Calculated properties

At the r2SCAN+rVV10 with HSE06 band edges level, a Cu interstitial in TeSe<sub>2</sub> (R-3m) (Δμ at the growth limit of lowest defect ΔH<sub>f</sub>) shows a formation energy at the VBM for charge state +3 of 0.23 eV, a formation energy at the VBM for charge state +2 of 0.14 eV, a formation energy at the VBM for charge state +1 of 0.10 eV and a formation energy at the VBM for charge state 0 of 0.51 eV. At the r2SCAN with HSE06 band edges level, a Mg interstitial in cubic magnesium silicide (Δμ at the growth limit of lowest defect ΔH<sub>f</sub>) (remark: further charges may be stable) shows a formation energy at the VBM for charge state +2 of 0.31 eV, a formation energy at the VBM for charge state +1 of 0.84 eV and a formation energy at the VBM for charge state 0 of 1.39 eV.